Computed values

m-hafnia, (S_O–N_i) defect complex by HSE06 (remark: S_O–N_i(+8) may not be converged; S_O–N_i can rearrange into a lower defect; the host may rearrange around S_O(+6); S_O(+6) may not be converged; N_i can rearrange into a lower defect; a level of S_O–N_i may be missing) => complex binding energy (> 0 is attractive) for S_O[6+] + N_i[2+] -> (S_O–N_i)[8+] -1.82 eV